Simulation summary

Calculations on Nb9AsO25 (P4/n, #85) (uniaxial strain ∥ [110]: +1.5%) with r2SCAN yield an electron effective mass m* of 1.09 m0. With PBEsol, we obtain for LiAg2MoO3F3 (R3) an electron effective mass m* of 2.25 m0. With r2SCAN, we obtain for ScGeNO2 (I212121, #24) an electron effective mass m* of 0.53 m0. Calculations on CaPb2Te3 (P-3m1) with GLLB-SC yield an electron effective mass m* of 0.21 m0. Calculations on Cd2MgS2Se (Imm2) with GLLB-SC yield an electron effective mass m* of 0.21 m0. With LDA, we obtain for CuGaSi2O6 (R3, #146) ((0001) biaxial strain, ε = -2%) an electron effective mass m* of 0.39 m0. Calculations on Li2BaNb2O7 (I4/mmm, #139) (constrained to the Li2SrNb2O7 lattice) with SCAN yield an electron effective mass m* of 0.43 m0. Calculations on Li2MgCl4 (Cmmm, #65) with PBEsol+D3(BJ) yield an electron effective mass m* of 0.40 m0. Calculations on BeCd3S4 (I-42m, #121) with HSE03 yield an electron effective mass m* of 0.21 m0. Calculations on K6GaBAs4 (C2) with r²SCAN+D3(BJ) yield an electron effective mass m* of 0.37 m0. Calculations on BaHfSb2O8 (C2/m, #12) with HSE06 yield an electron effective mass m* of 0.48 m0. Calculations on Ag2ZnF4 (I4/mmm, #139) with HSE06 yield an electron effective mass m* of 0.45 m0. With LDA, we obtain for Ca2C3 (Pnnm, #58) (remark: doubtful) an electron effective mass m* of 0.73 m0. Calculations on BeZnSi2As4 (C2, #5) with r2SCAN (remark: doubtful) yield an electron effective mass m* of 0.35 m0. With HSE06, we obtain for wurtzite-derived BeSiN2 an electron effective mass m* of 0.45 m0. With sX-LDA, we obtain for AlNF (C2/m) an electron effective mass m* of 0.53 m0. With mBJ, we obtain for InAl5P2Sb4 (Cm, #8) an electron effective mass m* of 0.20 m0. With PBEsol, we obtain for ordered Cd0.25Hg0.25Zn0.5Te (Pm, #6) ((001) biaxial strain, ε = -1.2%) an electron effective mass m* of 0.05 m0. With r2SCAN, we obtain for RbB3S5 (P1, #1) an electron effective mass m* of 1.09 m0. With LDA, we obtain for ScBr2I (C2/m, #12) ((001) biaxial strain, ε = -2.4%) an electron effective mass m* of 1.13 m0. With r2SCAN, we obtain for MgLi2SiTe4 (I-42m) an electron effective mass m* of 0.39 m0. Calculations on AgSeO2F (P21/m) with SOGGA11 yield an electron effective mass m* of 0.81 m0. With r²SCAN+D3(BJ), we obtain for C12H18Cd2Cl4N6Se2 (P-1, #2) (remark: doubtful) an electron effective mass m* of 3.09 m0. Calculations on KCO2H (Cmcm, #63) ((100) biaxial strain, ε = -1%) with AM05 yield an electron effective mass m* of 2.27 m0. Calculations on ZrGeO4 (I41/amd, #141) with LDA yield an electron effective mass m* of 0.59 m0. Calculations on ZnInGaSe3Te (P1, #1) with PBEsol+D3(BJ) yield an electron effective mass m* of 0.13 m0. Calculations on C2H6Hg (P21/c, #14) (under an applied pressure of 1 GPa) with rVV10 yield an electron effective mass m* of 0.87 m0. Calculations on Sb2SeO6 (Ccce, #68) with TASK (remark: doubtful) yield an electron effective mass m* of 0.63 m0. With BEEF-vdW, we obtain for C6H2B2Cl2Se4 (P-1) an electron effective mass m* of 1.22 m0. Calculations on YSc3O6 (R-3, #148) with HSE06 yield an electron effective mass m* of 1.27 m0. Calculations on C6H8N2O4S (P21/m, #11) with r²SCAN+D4 (remark: doubtful) yield an electron effective mass m* of 3.18 m0. With rVV10, we obtain for C6H4INO2 (P-1, #2) (under an applied pressure of 1.5 GPa) an electron effective mass m* of 2.71 m0.